Computed values

Q: What does PET-OMat-S (machine-learned potential) give for tetragonal ordered BeS₀.₅Te₀.₅ (space group I4̄2d) (+3.6% equibiaxial strain in (001))?
A: The strain energy per atom is 16.84 meV atom⁻¹ and the mean biaxial stress (tension positive) is 3.972 GPa.

Task: estimate the SevenNet-0 (machine-learned potential) result for cubic potassium tantalate ([001], [110] shear strain component = +1.8%).
Answer: strain energy per atom 1.163 meV atom⁻¹ and shear stress component 1.589 GPa